Compound & Space group & System & Method & Remark & Result \\
\hline
Y$_5$Ti$_3$N$_8$ & R$\bar{3}$m & uniaxial [1$\bar{1}$00] strain of +1.6% & GGA-PBEsol & - & volume 12.3 Å³ per atom \\
C$_{20}$H$_{10}$N$_2$ & P$\bar{1}$ & pressure: 4.5 GPa & r²SCAN+D3(BJ) & - & distance from hydrogen to the furthest atom in its first coordination sphere 1.083 Å; ΔV/V -16.27 % \\
Ba$_2$SrP$_2$O$_8$ & R$\bar{3}$m & - & HSE & - & conduction-band effective mass 0.88 m₀ \\
InAl4Sb2As3 & I-4m2 & - & HSE & - & theoretical bandgap energy 1.36 eV \\
Na$_3$Mn$_2$BiO$_6$ & C2 & - & SevenNet-0 (machine-learned potential) & - & lowest zone-centre optic mode frequency (negative when imaginary) 67.62 cm-1 \\
Zn$_3$Al$_4$Ga & R$\bar{3}$m & - & optB88-vdW & doubtful: it relaxed to a cell whose proportions differ from the given one's by over 8% & density of states within about 0.2 eV of the Fermi energy 0.343 states/eV per atom \\
Cs$_2$PdBi$_2$ & Cmcm & - & r²SCANh & - & theoretical E$_g$ (direct) 1.478 eV \\
CrRuFe$_2$ & P4/mmm & uniaxial [110] strain of +1.6% & SevenNet-l3i5 (machine-learned potential) & - & volume 11.8 Å³ per atom \\
SnCu$_2$SeS$_2$ & C2/m & - & HSE & - & theoretical bandgap energy 0.00 eV \\
ZnHg2SSe2 & Cmc21 & - & GGA-PBEsol & - & K$_0$ 58 GPa \\
InGa$_3$BBi$_5$ & R3m & constrained to the InGa$_3$BSb$_5$ lattice & MGGAC & - & theoretical bandgap energy 0.00 eV \\
MnRh$_5$Cu$_2$ & I4/mmm & - & GGA-PBEsol & without LO-TO splitting & top zone-centre optical mode 266 cm-1 \\